- initially bare Cu(110), after adsorbing 22.3 O per nm², 0.72 nm² cell: r2SCAN+rVV10 (remark: a rebuilt layer, which a real surface needn't reach; from a provisional projection; r2SCAN+rVV10's magnetism here may be an artefact) ⟨ICOHP⟩ of intact Cu–Cu back bonds prior to surface modification (lifted surface Cu bearing 2 added O) -0.98 eV, avg. ICOHP, intact back bonds to Cu (modified surface, lifted surface Cu bonded to 2 added O) -0.56 eV